Computed values

formula  symmetry  case  method  principal component of A(¹⁷O) with the smallest absolute value [MHz]  ¹⁷O HFC principal value Aii (second largest in magnitude) [MHz]  ¹⁷O HFC principal value Aii (greatest in magnitude) [MHz]  A_iso^core(¹⁷O) [MHz]
monoclinic HfO₂  P2₁/c  Nb_Hf-Sc_Hf, charge -1, spin 1/2, about C1 symmetry, nucleus: O with 1 Nb at 1.96 Å, 1 Hf at 2.10 Å and 1 Sc at 2.10 Å, 1.96 Å from the atom with the most spin  HSE  -5.30  6.48  11.0  0.46